Calculated properties

Q: What does GGA-PBEsol give for a neutral francium vacancy defect (Vac_Fr) (12-fold site) in Fr3IrF6 [Fm-3m] (40-atom cell)?
A: The M_tot per cell is 1 μ_B and the highest spin magnetic moment among all atomic sites is 0.153 μ_B.

Task: estimate the GGA-PBEsol result for the (100) surface of La2Pd4P3 [I-4m2] (8.3 Å film).
Answer: WF 4.0 eV

Task: estimate the GGA-PBEsol result for a neutral oxygen interstitial (O_i) in tetragonal SrNbO3 (30-atom cell, from the pure elements).
Answer: energy of formation -2.6 eV

Task: estimate the GGA-PBEsol result for neutral antisite magnesium on the scandium sublattice (Mg_Sc) (site 1 of 3) in MgSc5Pt4 [P4/mmm] (40-atom cell, from the pure elements).
Answer: energy of formation 0.6 eV

Task: estimate the GGA-PBEsol result for TiVCrMn [F-43m].
Answer: calculated electronic band gap 0.0 eV

Q: What does HSE12s give for CaCuAl [P31m]?
A: The density of states N(E) averaged over approximately EF ± 0.4 eV is 0.410 states/eV per atom.

Task: estimate the GGA-PBEsol result for the (0001) surface of YLuO3 [R-3] (9.9 Å film).
Answer: surface formation energy 1.5 J m⁻²

Q: What does HSE give for the (100) surface of Sr2Zn3As2O2 [I4/mmm] (6.1 Å film)?
A: The calculated direct gap Eg,dir is 0.997 eV.

Task: estimate the r2SCAN+SOC result for substitutional cadmium on the silver site (Cd_Ag) in AgCu4Al3 [Pmma] (1 in 4).
Answer: density of states N(E) averaged over approximately EF ± 0.4 eV 0.224 states/eV per atom

Task: estimate the r²SCAN result for the (001) surface of Y2NiN2 [I4/mmm] (11.9 Å film).
Answer: density of states N(E) averaged over approximately EF ± 0.2 eV 0.283 states/eV per atom

Task: estimate the DFT-LDA result for a neutral cadmium vacancy defect (Vac_Cd) in MgCdSTe [Pmm2] (32-atom cell).
Answer: calculated energy separation between the highest filled and lowest empty states 0.326 eV

Q: What does GGA-PBEsol give for the (100) surface of Cs2AgBiCl6 [I4/m] (15.1 Å film)?
A: The calculated direct gap Eg,dir is 2.022 eV.